amorphous oxide with a metal composition of In:Ga:Zn = 5:1:3, In atom (neighbours O at 2.03, 2.12, 2.20, 2.22 and 2.25 Å; nearest metal Zn at 3.14 Å; 2.03 Å from the defect) at an O vacancy with one H 2.4 Å away (charge 0; as H on metal; the missing O was bonded to 2 In, 1 Ga and 1 Zn; the metals nearest to the vacant site are In at 2.0 Å, In at 2.0 Å, In at 2.6 Å, In at 3.3 Å and Ga at 3.5 Å) / HSE06 on r2SCAN geometries (remark: a learned potential made the glass; the structure isn't a minimum in HSE06; it may ionize in a larger cell; this form is never the stable one in HSE06) / s-projected atomic spin population (PAW sphere): 0.036 electrons / spin-up minus spin-down p occupancy of the atom's PAW sphere: 0.027 electrons / net spin of d character in the atom's projector augmented-wave sphere: 0.010 electrons
amorphous In-Ga-Zn oxide (In:Ga:Zn = 1:1:2), O atom (neighbours Zn at 1.98 Å (which has 5 O), Zn at 2.03 Å (3 O), Ga at 2.05 Å (5 O), In at 2.09 Å (4 O); 2.38 Å from the defect) at an O vacancy with one H 4.7 Å away (charge 0; as H on metal; the missing O was bonded to 1 In and 2 Zn; the metals nearest to the vacant site are In at 1.6 Å, Zn at 2.2 Å, Zn at 2.4 Å, Zn at 3.1 Å and Ga at 3.4 Å) / HSE06 on r2SCAN geometries (remark: a learned potential made the glass; it may ionize in a larger cell; this form is never the stable one in HSE06) / s-projected atomic spin population (PAW sphere): 0.006 electrons / spin-up minus spin-down p occupancy of the atom's PAW sphere: 0.081 electrons
amorphous oxide with a metal composition of In:Ga:Zn = 1:4:1, O atom (neighbours Zn at 1.86 Å (which has 4 O), Ga at 1.86 Å (5 O), Ga at 1.88 Å (3 O); 3.26 Å from the defect) at an O vacancy holding one H (charge 0; as H on metal; the missing O was bonded to 2 Ga and 1 Zn; nearest metals Ga at 1.8 Å, Ga at 1.9 Å, Zn at 2.1 Å, Zn at 3.5 Å and In at 3.7 Å) / HSE06 on r2SCAN geometries (remark: a learned potential made the glass; it may ionize in a larger cell; this form is never the stable one in HSE06) / s-projected atomic spin population (PAW sphere): 0.008 electrons / spin-up minus spin-down p occupancy of the atom's PAW sphere: 0.051 electrons
low-density amorphous InGaZnO4 (4.75 g/cm³), H atom (neighbours In at 1.90 Å (which has 5 O), In at 1.97 Å (3 O); nearest O at 2.65 and 2.88 Å) at an O vacancy holding one H (charge 0; as H on metal; the missing O was bonded to 2 In and 1 Zn; nearest metals In at 1.6 Å, Zn at 2.4 Å, In at 2.4 Å, Ga at 3.0 Å and In at 3.7 Å) / r2SCAN (remark: a learned potential made the glass; it may ionize in a larger cell; this form is never the stable one in HSE06) / s-projected atomic spin population (PAW sphere): 0.048 electrons
amorphous oxide with a metal composition of In:Ga:Zn = 4:2:3, O atom (neighbours Zn at 1.98 Å (which has 4 O), Zn at 2.03 Å (4 O), In at 2.10 Å (3 O), In at 2.17 Å (4 O); 2.88 Å from the defect) at an O vacancy holding one H (charge 0; as H on metal; the missing O was bonded to 2 In and 1 Zn; nearest metals Zn at 1.8 Å, In at 1.8 Å, In at 3.3 Å, Ga at 3.5 Å and In at 3.5 Å) / LAK on r2SCAN geometries (remark: a learned potential made the glass; it may ionize in a larger cell; this form is never the stable one in HSE06) / s-projected atomic spin population (PAW sphere): 0.008 electrons / spin-up minus spin-down p occupancy of the atom's PAW sphere: 0.064 electrons
indium zinc oxide (amorphous, 5 In per 1 Zn), In atom (neighbours O at 2.13, 2.16, 2.21, 2.22, 2.25 and 2.29 Å; nearest metal Zn at 3.09 Å; 4.9 Å from the defect) at an O vacancy with one H 2.3 Å away (charge 0; as H on metal; the missing O was bonded to 3 In; the metals nearest to the vacant site are In at 1.9 Å, In at 2.1 Å, In at 2.2 Å, In at 2.9 Å and In at 3.3 Å) / LAK on r2SCAN geometries (remark: a learned potential made the glass; it may ionize in a larger cell; this form is never the stable one in HSE06) / s-projected atomic spin population (PAW sphere): 0.003 electrons / spin-up minus spin-down p occupancy of the atom's PAW sphere: 0.002 electrons / net spin of d character in the atom's projector augmented-wave sphere: 0.001 electrons
amorphous In-Ga-Zn oxide (In:Ga:Zn = 2:1:1), O atom (neighbours In at 2.10 Å (which has 6 O), In at 2.22 Å (4 O), In at 2.32 Å (6 O), In at 2.36 Å (6 O); 2.91 Å from the defect) at an O vacancy with one H 2.4 Å away (charge 0; as H on metal; the missing O was bonded to 1 In and 2 Ga; the metals nearest to the vacant site are In at 1.8 Å, In at 2.4 Å, Ga at 2.6 Å, Zn at 3.0 Å and Ga at 3.5 Å) / r2SCAN (remark: a learned potential made the glass; this form is never the stable one in HSE06) / s-projected atomic spin population (PAW sphere): 0.008 electrons / spin-up minus spin-down p occupancy of the atom's PAW sphere: 0.120 electrons
amorphous oxide with a metal composition of In:Ga:Zn = 2:1:2, O atom (neighbours Zn at 1.90 Å (which has 3 O), Zn at 1.99 Å (4 O), Zn at 2.03 Å (5 O), In at 2.40 Å (5 O); 2.14 Å from the defect) at an O vacancy with one H 3.8 Å away (charge 0; as H on metal; the missing O was bonded to 2 In and 1 Zn; the metals nearest to the vacant site are Zn at 1.6 Å, Ga at 1.8 Å, Zn at 2.2 Å, Zn at 3.1 Å and In at 3.1 Å) / LAK on r2SCAN geometries (remark: a learned potential made the glass; this form is never the stable one in HSE06) / s-projected atomic spin population (PAW sphere): 0.004 electrons / spin-up minus spin-down p occupancy of the atom's PAW sphere: 0.059 electrons
amorphous In-Ga oxide (In:Ga = 1:5), Ga atom (neighbours O at 1.85, 1.85 and 1.85 Å; nearest metal Ga at 2.78 Å; 1.99 Å from the defect) with the most spin in its sphere at an O vacancy (charge +1; the missing O was bonded to 3 Ga; nearest metals Ga at 1.9 Å, Ga at 2.0 Å, Ga at 2.4 Å, Ga at 2.9 Å and In at 3.7 Å) / LAK on r2SCAN geometries (remark: a learned potential made the glass; this form is never the stable one in HSE06) / s-projected atomic spin population (PAW sphere): 0.067 electrons / spin-up minus spin-down p occupancy of the atom's PAW sphere: 0.081 electrons / net spin of d character in the atom's projector augmented-wave sphere: 0.007 electrons
amorphous Ga-Zn oxide (Ga:Zn = 1:1), Zn atom (neighbours O at 1.93, 1.98, 2.05 and 2.12 Å; nearest metal Zn at 2.60 Å; 4.77 Å from the defect) at an O vacancy holding one H (charge 0; as H on metal; the missing O was bonded to 1 Ga and 2 Zn; nearest metals Ga at 1.7 Å, Zn at 2.0 Å, Zn at 2.1 Å, Ga at 2.9 Å and Zn at 3.3 Å) / LAK on r2SCAN geometries (remark: a learned potential made the glass; it may ionize in a larger cell; this form is never the stable one in HSE06) / s-projected atomic spin population (PAW sphere): 0.005 electrons / spin-up minus spin-down p occupancy of the atom's PAW sphere: 0.002 electrons / net spin of d character in the atom's projector augmented-wave sphere: 0.000 electrons
amorphous oxide with a metal composition of In:Ga:Zn = 1:1:4, O atom (neighbours Zn at 1.91 Å (which has 4 O), Zn at 1.93 Å (3 O), Zn at 2.16 Å (4 O), In at 2.22 Å (6 O); 2.67 Å from the defect) at an O vacancy with one H 2.3 Å away (charge 0; as H on metal; the missing O was bonded to 1 In and 3 Zn; the metals nearest to the vacant site are Zn at 1.7 Å, Zn at 1.8 Å, Zn at 1.8 Å, In at 2.3 Å and Ga at 3.6 Å) / HSE06 on r2SCAN geometries (remark: a learned potential made the glass; it may ionize in a larger cell; this form is never the stable one in HSE06) / s-projected atomic spin population (PAW sphere): 0.001 electrons / spin-up minus spin-down p occupancy of the atom's PAW sphere: 0.040 electrons
amorphous In-Ga oxide (In:Ga = 1:2), Ga atom (neighbours O at 1.86, 1.89 and 1.92 Å; nearest metal Ga at 3.03 Å; 1.66 Å from the defect) with the most spin in its sphere at an O vacancy with one H 3.7 Å away (charge 0; as H on metal; the missing O was bonded to 3 Ga; the metals nearest to the vacant site are Ga at 1.7 Å, In at 2.2 Å, In at 2.3 Å, In at 3.0 Å and Ga at 3.4 Å) / r2SCAN (remark: a learned potential made the glass; this form is never the stable one in HSE06) / s-projected atomic spin population (PAW sphere): 0.102 electrons / spin-up minus spin-down p occupancy of the atom's PAW sphere: 0.097 electrons / net spin of d character in the atom's projector augmented-wave sphere: 0.006 electrons